Within r2SCAN meta-GGA, Fe3PdNi12 (P4/mmm) is found to have a theoretical density of 9.184 g/cm^3, an average nearest-neighbor distance of 2.470 Å, a lattice parameter a of 3.543 Å, a unit-cell edge length c of 14.09 Å and a mean Pd-site bond distance (CN = 12) of 2.548 Å.

Fe2Co2Si (R-3m) was studied in DFT (PBEsol), where its theoretical density equals 8.045 g/cm^3, its average nearest-neighbor distance equals 2.372 Å, its lattice parameter a equals 3.889 Å, its unit-cell edge length c equals 12.18 Å and its mean Si-site bond distance (CN = 14) equals 2.555 Å.

Ti4Ta4TeSe3 (I4mm) was studied in r2SCAN+D3(BJ), where its theoretical density equals 9.314 g/cm^3, its average nearest-neighbor distance equals 2.658 Å, its lattice parameter a equals 4.763 Å and its Ti-site bond distance averaged over the first neighbor shell equals 2.956 Å.

InB3P3As (Cm) was studied in r2SCAN meta-GGA, where its theoretical density equals 4.243 g/cm^3, its average nearest-neighbor distance equals 2.070 Å, its lattice parameter a equals 12.99 Å, its length of lattice vector b equals 3.442 Å, its unit-cell edge length c equals 6.138 Å and its angle between the a and c axes of the conventional cell equals 116.0 deg.

ScHf₂In₃ (Cmmm) was studied in r2SCAN meta-GGA, where its theoretical density equals 9.580 g/cm^3, its average nearest-neighbor distance equals 3.098 Å, its lattice parameter a equals 4.429 Å, its length of lattice vector b equals 13.27 Å, its unit-cell edge length c equals 4.404 Å and its mean Hf-site bond distance (CN = 12) equals 3.120 Å.

Within r2SCAN meta-GGA, Fe₇Ni₉ (I4/mmm) (remark: not the ground state; doubtful) is found to have a theoretical density of 8.575 g/cm^3, an average nearest-neighbor distance of 2.462 Å, a lattice parameter a of 7.297 Å, a unit-cell edge length c of 6.685 Å and a mean Ni-site bond distance (CN = 12) of 2.509 Å.

Within r2SCAN meta-GGA, ordered Sn₃.₅Ge₂.₅C (Cm) is found to have a theoretical density of 5.855 g/cm^3, an average nearest-neighbor distance of 2.321 Å, a lattice parameter a of 13.58 Å, a length of lattice vector b of 4.102 Å, a unit-cell edge length c of 12.48 Å and an angle between the a and c axes of the conventional cell of 96.40 deg.

Within r2SCAN meta-GGA, Nb₂MoIr (P4/mmm) is found to have a theoretical density of 11.96 g/cm^3, an average nearest-neighbor distance of 2.767 Å, a lattice parameter a of 3.231 Å, a unit-cell edge length c of 6.300 Å and a mean Ir-site bond distance (CN = 8) of 2.792 Å.

Within r2SCAN meta-GGA, TiCo4Pt3 (I4/mmm) (at 9 GPa) (remark: doubtful) is found to have a theoretical density of 14.13 g/cm^3, an average nearest-neighbor distance of 2.611 Å and a mean Pt-site bond distance (CN = 8) of 2.616 Å.

Within r2SCAN meta-GGA, OsGaO4 (P21/c) is found to have a theoretical density of 8.581 g/cm^3, an average nearest-neighbor distance of 1.938 Å, a lattice parameter a of 5.461 Å, a length of lattice vector b of 4.512 Å, a unit-cell edge length c of 5.476 Å and an angle between the a and c axes of the conventional cell of 111.7 deg.

Within DFT (PBEsol), PbMn5S6 (P3m1) is found to have a theoretical density of 4.222 g/cm^3, an average nearest-neighbor distance of 2.386 Å, a lattice parameter a of 3.878 Å, a unit-cell edge length c of 20.36 Å and a mean Mn-site bond distance (CN = 4) of 2.365 Å.

Within DFT (PBEsol), CoNi₂Ag₃Pt₆ (Pm) is found to have a theoretical density of 15.96 g/cm^3, an average nearest-neighbor distance of 2.580 Å, a lattice parameter a of 7.512 Å, a length of lattice vector b of 2.723 Å, a unit-cell edge length c of 9.041 Å and an angle between the a and c axes of the conventional cell of 110.0 deg.

Within r2SCAN meta-GGA, WAlS₄ (C2/m) is found to have a theoretical density of 4.945 g/cm^3, an average nearest-neighbor distance of 2.316 Å, a lattice parameter a of 11.11 Å, a length of lattice vector b of 6.769 Å, a unit-cell edge length c of 6.104 Å and an angle between the a and c axes of the conventional cell of 97.32 deg.

Pd2Ni3B2 (C2/m) was studied in r2SCAN meta-GGA, where its theoretical density equals 9.447 g/cm^3, its average nearest-neighbor distance equals 2.073 Å, its lattice parameter a equals 8.301 Å, its length of lattice vector b equals 2.940 Å, its unit-cell edge length c equals 6.465 Å and its angle between the a and c axes of the conventional cell equals 113.8 deg.

AgCu₈ (I4/mmm) was studied in r2SCAN meta-GGA, where its theoretical density equals 9.351 g/cm^3, its average nearest-neighbor distance equals 2.526 Å, its lattice parameter a equals 2.612 Å, its unit-cell edge length c equals 32.07 Å and its shortest interatomic distance involving Ag equals 2.612 Å.

Mg₂Zn₅O₇ (Imm2) (Imm2 order with 43% unlike pairs) was studied in HSE06 hybrid DFT, where its theoretical density equals 4.833 g/cm^3, its average nearest-neighbor distance equals 1.975 Å, its lattice parameter a equals 3.243 Å, its length of lattice vector b equals 22.68 Å and its unit-cell edge length c equals 4.555 Å.